DFT results

Compound; System; Theory; Shortest silver-silicon distance [Å]; Shortest silver-titanium distance [Å]; q_Bader(Ag solute) [e]; Change in grain boundary normal expansion with respect to the clean boundary [Å]
Ag in place of Ti at the (113) twin boundary in C54-phase TiSi2; 2.79 solute atoms per square nanometre, a-axis shortest, c-axis longest; DFT-r2SCAN; 2.53; 3.10; -0.41; 0.10